Calculated properties

r2SCAN+D3(BJ) predicts that trigonal TaReS2Te2 in #156 has a volume of 22.1 Å³/atom.